First-principles data

Crystal; Case; Method; Remark; Result
gas-phase reaction Ga(acac)3 + NH3 → Ga(NH2)(acac)2 + Hacac; acac: acetylacetonato; r2SCAN-D4//PBE0-D3(BJ); not checked against measurements; heat of reaction at 298 K (ΔH, negative if exothermic) 91.2 kJ/mol
SiH2Cl2 + (CH3)2NNH2 → SiH2ClNHN(CH3)2 + HCl (gas-phase protonolysis); -; PBE0-D3(BJ)//ωB97X-D3(BJ); -; heat of reaction ΔH at 298 K 24.0 kJ/mol
gas-phase reaction SiCl3F → SiCl2F + Cl; -; ωB97M-V//PBE0-D3(BJ) in PySCF; -; ΔH_rxn at 298 K 475.7 kJ/mol
vapor-phase conversion of NiCl2 and CH3 into NiCl and CH3Cl by an abstraction mechanism; -; PW6B95-D3(BJ)//ωB97X-D3(BJ); the same calculation in ωB97M-V missed its lab check on transition metals' reaction enthalpies; heat of reaction ΔH at 298 K -3.4 kJ/mol
gas-phase reaction Zr(nPr)(OMe)3 → ZrH(OMe)3 + propene; -; r2SCAN-D4//PBE0-D3(BJ); not checked against measurements; heat of reaction at 298 K (ΔH, negative if exothermic) 111.4 kJ/mol
the gas-phase reaction Si(CH3)3(NHSi(CH3)3) + cyclo[NHSiH2NHSiH2] → Si(CH3)3(cyclo[NSiH2NHSiH2]) + Si(CH3)3(NH2); "second reactant: a molecular model of a silazane ring of two Si; surface modeled: silicon nitride"; PW6B95-D3(BJ)//ωB97X-D3(BJ); "not checked against measurements; a structure keeps a stray imaginary mode"; heat of reaction ΔH at 298 K -11.8 kJ/mol
the gas-phase reaction TiCp2(OtBu)2 → TiCp2(OH)(OtBu) + Me2C=CH2; -; r2SCAN-D4//PBE0-D3(BJ); not checked against measurements; heat of reaction at 298 K (ΔH, negative if exothermic) 60.6 kJ/mol
gas-phase reaction HfI4 + Si(NH2)3 → HfI3 + SiI(NH2)3; "second reactant: a molecular model of a K centre, which is a threefold Si with an unpaired electron; surface modeled: silicon nitride"; CCSD(T)//ωB97X-D3(BJ); "not checked against measurements; the pair has a much lower bound form, so the molecule may stay on the site instead; strong spin-orbit coupling is left out"; heat of reaction ΔH at 298 K 8.7 kJ/mol
the gas-phase reaction MoOF2 → MoOF + F; -; r2SCAN+rVV10//PBE0-D3(BJ); -; ΔH_rxn at 298 K 547.9 kJ/mol
gas-phase reaction BH2OH → BHOH + H; -; optB88-vdW//PBE0-D3(BJ); not checked against measurements; ΔH_rxn at 298 K 425.7 kJ/mol
gas-phase reaction Co(iPr-dad)2 → Co(CH3CH(CH3)NCHCHNCHCH3)(iPr-dad) + CH3; iPr-dad: 1,4-diisopropyl-1,4-diazabutadiene; ωB97M(2)//PBE0-D3(BJ); not checked against measurements; ΔH_rxn at 298 K 224.2 kJ/mol
gas-phase reaction Pt(CH3)2(cod) → Pt(CH3)(cod) + CH3; cod: 1,5-cyclooctadiene; ωB97M-V//PBE0-D3(BJ); not checked against measurements; ΔH_rxn at 298 K 298.6 kJ/mol
the gas-phase reaction Bi(OEt)3 + NH3 → Bi(NH2)(OEt)2 + EtOH; -; CCSD(T)//PBE0-D3(BJ); not checked against measurements; heat of reaction at 298 K (ΔH, negative if exothermic) 36.9 kJ/mol
the gas-phase abstraction SiH2I2 + H → SiHI2 + H2; -; r2SCAN-D4//ωB97X-D3(BJ); -; heat of reaction ΔH at 298 K -84.3 kJ/mol
the gas-phase reaction As(vinyl)3 → AsH(vinyl)2 + C2H2; -; r2SCAN-D4//PBE0-D3(BJ); not checked against measurements; heat of reaction at 298 K (ΔH, negative if exothermic) 168.9 kJ/mol
gas-phase reaction GaMe2Cl + H2O → GaMeCl(OH) + CH4; -; ωB97M-V//PBE0-D3(BJ) in PySCF; not checked against measurements; heat of reaction at 298 K (ΔH, negative if exothermic) -71.3 kJ/mol